First-principles data

According to MACE-MPA-0 (machine-learned potential), MnF3 (space group No. 221) has a polycrystalline longitudinal elastic wave velocity vl of 6.448 km s⁻¹, a S-wave velocity of the polycrystalline material of 3.524 km s⁻¹ and a Debye temperature ΘD from the average sound velocity of 471.9 K.
According to optB88-vdW, B2 NiAl has a polycrystalline longitudinal elastic wave velocity vl of 6.492 km s⁻¹, a S-wave velocity of the polycrystalline material of 3.388 km s⁻¹ and a Debye temperature ΘD from the average sound velocity of 492.4 K.
According to PBEsol, In4SiS3 (space group No. 13) has a polycrystalline longitudinal elastic wave velocity vl of 4.357 km s⁻¹, a S-wave velocity of the polycrystalline material of 2.355 km s⁻¹ and a Debye temperature ΘD from the average sound velocity of 281.6 K.
According to PET-OMat-S (machine-learned potential), PdP2 (space group Pa-3) has a polycrystalline longitudinal elastic wave velocity vl of 6.466 km s⁻¹, a S-wave velocity of the polycrystalline material of 3.671 km s⁻¹ and a Debye temperature ΘD from the average sound velocity of 483.0 K.
According to MACE-MPA-0 (machine-learned potential), UCoSb (space group F-43m) has a polycrystalline longitudinal elastic wave velocity vl of 4.243 km s⁻¹, a S-wave velocity of the polycrystalline material of 2.342 km s⁻¹ and a Debye temperature ΘD from the average sound velocity of 281.6 K.
According to r²SCAN, Hf3Cr2In3 (space group Immm) (remark: not the ground state) has a polycrystalline longitudinal elastic wave velocity vl of 3.977 km s⁻¹, a S-wave velocity of the polycrystalline material of 2.200 km s⁻¹ and a Debye temperature ΘD from the average sound velocity of 269.9 K.
According to PBEsol, Ta2Mo5Co (space group No. 47) has a polycrystalline longitudinal elastic wave velocity vl of 5.692 km s⁻¹, a S-wave velocity of the polycrystalline material of 2.949 km s⁻¹ and a Debye temperature ΘD from the average sound velocity of 396.1 K.
At the PBEsol level, RbKZnSe (space group No. 216) shows a polycrystalline longitudinal elastic wave velocity vl of 2.889 km s⁻¹, a S-wave velocity of the polycrystalline material of 1.610 km s⁻¹, a Debye temperature ΘD from the average sound velocity of 169.2 K and a hole effective mass mh* harmonically averaged over directions of 0.581 m_e.
According to SOGGA11, Ba2UMnO6 (space group No. 225) (remark: doubtful: the cell is unstable against strain in DFT) has a polycrystalline longitudinal elastic wave velocity vl of 4.204 km s⁻¹, a S-wave velocity of the polycrystalline material of 2.310 km s⁻¹ and a Debye temperature ΘD from the average sound velocity of 306.3 K.
According to PET-MAD-S 1.6 (machine-learned potential), ZnTiCl6 (space group Fm-3m) has a polycrystalline longitudinal elastic wave velocity vl of 5.408 km s⁻¹, a S-wave velocity of the polycrystalline material of 2.833 km s⁻¹ and a Debye temperature ΘD from the average sound velocity of 313.2 K.
According to PET-OMat-S (machine-learned potential), NpS (space group No. 225) has a polycrystalline longitudinal elastic wave velocity vl of 3.651 km s⁻¹, a S-wave velocity of the polycrystalline material of 2.026 km s⁻¹ and a Debye temperature ΘD from the average sound velocity of 244.1 K.
According to PET-MAD-S 1.6 (machine-learned potential), Cs3PoF (space group Pm-3m) has a polycrystalline longitudinal elastic wave velocity vl of 2.498 km s⁻¹, a S-wave velocity of the polycrystalline material of 1.526 km s⁻¹ and a Debye temperature ΘD from the average sound velocity of 146.5 K.
According to r²SCAN, Fe2In (space group No. 164) (with the lattice vectors of Fe2Al) has a polycrystalline longitudinal elastic wave velocity vl of 6.388 km s⁻¹, a S-wave velocity of the polycrystalline material of 3.122 km s⁻¹ and a Debye temperature ΘD from the average sound velocity of 452.1 K.
According to SevenNet-l3i5+D3(BJ) (machine-learned potential), Ca4Ga6O12S (space group No. 217) has a polycrystalline longitudinal elastic wave velocity vl of 5.848 km s⁻¹, a S-wave velocity of the polycrystalline material of 2.565 km s⁻¹ and a Debye temperature ΘD from the average sound velocity of 333.7 K.
According to PBEsol, BaSrHgGe (space group No. 216) (with the lattice vectors of BaSrHgSn) has a polycrystalline longitudinal elastic wave velocity vl of 2.715 km s⁻¹, a S-wave velocity of the polycrystalline material of 1.631 km s⁻¹ and a Debye temperature ΘD from the average sound velocity of 166.3 K.
According to PET-OMAD-S (machine-learned potential), Zr5SnN8 (space group No. 216) has a polycrystalline longitudinal elastic wave velocity vl of 7.291 km s⁻¹, a S-wave velocity of the polycrystalline material of 3.929 km s⁻¹ and a Debye temperature ΘD from the average sound velocity of 550.3 K.
According to PET-OMat-S (machine-learned potential), Cs2RbCoO6 (space group Fm-3m) has a polycrystalline longitudinal elastic wave velocity vl of 2.887 km s⁻¹, a S-wave velocity of the polycrystalline material of 1.458 km s⁻¹ and a Debye temperature ΘD from the average sound velocity of 179.4 K.
According to r²SCAN, MnFeB8 (space group No. 10) has a polycrystalline longitudinal elastic wave velocity vl of 11.45 km s⁻¹, a S-wave velocity of the polycrystalline material of 7.210 km s⁻¹ and a Debye temperature ΘD from the average sound velocity of 1226 K.
According to MACE-MPA-0 (machine-learned potential), MnFeRhGe (space group F-43m) has a polycrystalline longitudinal elastic wave velocity vl of 5.519 km s⁻¹, a S-wave velocity of the polycrystalline material of 2.738 km s⁻¹ and a Debye temperature ΘD from the average sound velocity of 388.6 K.
According to MACE-MPA-0 (machine-learned potential), Se (space group Pm-3m) has a polycrystalline longitudinal elastic wave velocity vl of 3.948 km s⁻¹, a S-wave velocity of the polycrystalline material of 1.603 km s⁻¹ and a Debye temperature ΘD from the average sound velocity of 188.7 K. Experiment gives Se (amorphous) a longitudinal speed of sound of 1.83 km/s and a transverse speed of sound of 0.96 km/s (290 K). Experiment gives Se (phase not stated) a Debye temperature of 150 K (low-temperature value).
According to WC, ZrFe2Sn (space group No. 225) has a polycrystalline longitudinal elastic wave velocity vl of 6.027 km s⁻¹, a S-wave velocity of the polycrystalline material of 3.410 km s⁻¹ and a Debye temperature ΘD from the average sound velocity of 461.5 K.
At the PET-OMat-S (machine-learned potential) level, B2 ScRu shows a polycrystalline longitudinal elastic wave velocity vl of 5.175 km s⁻¹, a S-wave velocity of the polycrystalline material of 2.463 km s⁻¹ and a Debye temperature ΘD from the average sound velocity of 323.6 K.
According to PET-OMat-S (machine-learned potential), KRuO3 (space group No. 221) has a polycrystalline longitudinal elastic wave velocity vl of 7.269 km s⁻¹, a S-wave velocity of the polycrystalline material of 4.089 km s⁻¹ and a Debye temperature ΘD from the average sound velocity of 591.9 K.
According to EAM (force field), Pd7Ag (space group No. 225) has a polycrystalline longitudinal elastic wave velocity vl of 4.544 km s⁻¹, a S-wave velocity of the polycrystalline material of 1.965 km s⁻¹ and a Debye temperature ΘD from the average sound velocity of 268.3 K.